DFT results

Calculations on Ga₈RhTa₇F₄₈ [P1] with DFT (r2SCAN) yield a net magnetic moment μ of 0.00 μB per atom.
With DFT (r2SCAN), we obtain for thortveitite-type cadmium pyroarsenate a net magnetic moment μ of 0.00 μB per atom.
With DFT (r2SCAN), we obtain for InAsTe3 [R3m] a net magnetic moment μ of 0.00 μB per atom.
With DFT (r2SCAN), we obtain for Au₅Sn₂ [C2/c] a net magnetic moment μ of 0.00 μB per atom.
Calculations on Cu3AlSe4 [I-42m] with r²SCAN+rVV10 yield a net magnetic moment μ of 0.00 μB per atom.
Calculations on AcTaO₄ [Cmc2₁] with DFT (r2SCAN) yield a net magnetic moment μ of 0.00 μB per atom.
With r²SCAN+rVV10, we obtain for FeSb₂Se₄ [C2/m] a net magnetic moment μ of 0.00 μB per atom.
Calculations on CuSi31B16P16 [C2] with DFT (r2SCAN) (remark: the magnetic order is undecided) yield a net magnetic moment μ of 0.01 μB per atom.
With hybrid DFT (HSE06), we obtain for AlSnO(BO₃) [Pnma] a net magnetic moment μ of 0.00 μB per atom.
With DFT (r2SCAN), we obtain for Cu6SnWS8 [P-4m2] a net magnetic moment μ of 0.00 μB per atom.
With DFT (r2SCAN), we obtain for Y2CdGe2 [Cmmm] a net magnetic moment μ of 0.00 μB per atom.
Calculations on Cs3RbCu4(SO4)8 [P-1] with r²SCAN+U yield a net magnetic moment μ of 0.00 μB per atom.
With rev-vdW-DF2, we obtain for tetradymite-type Bi₂Te₂Se a net magnetic moment μ of 0.00 μB per atom.
With DFT (r2SCAN), we obtain for Pu2Ni3Si [P63/mmc] a net magnetic moment μ of 0.00 μB per atom.
Calculations on murdochite-type Mg₆MnO₈ with DFT (r2SCAN) yield a net magnetic moment μ of 0.00 μB per atom.
With DFT (r2SCAN), we obtain for Ti6InBi [Pm-3] a net magnetic moment μ of 0.86 μB per atom.
Calculations on Zr₄MoZn₃ [Cmmm] with DFT (r2SCAN) yield a net magnetic moment μ of 0.00 μB per atom.
With DFT (r2SCAN), we obtain for Li₂AgGa₂ [R3̄m] a net magnetic moment μ of 0.00 μB per atom.
Calculations on MnAl₂Si [P4₂nm] with DFT (r2SCAN) yield a net magnetic moment μ of 0.00 μB per atom.
With r²SCANh, we obtain for AgCu₇In₈Te₁₆ [I4̄] a net magnetic moment μ of 0.00 μB per atom.
Calculations on BaAl₂GeS₆ [P1] with DFT (r2SCAN) yield a net magnetic moment μ of 0.00 μB per atom.
Calculations on ordered Hg₀.₇₅Zn₀.₂₅Te [P4̄3m] with HSE06+D3 yield a net magnetic moment μ of 0.00 μB per atom.
With DFT (r2SCAN), we obtain for Cu₁₆Zn₇CoSn₈S₃₂ [I4̄] a net magnetic moment μ of 0.00 μB per atom.
With hybrid DFT (HSE06), we obtain for TiNbSbO₆ [Cc] a net magnetic moment μ of 0.00 μB per atom.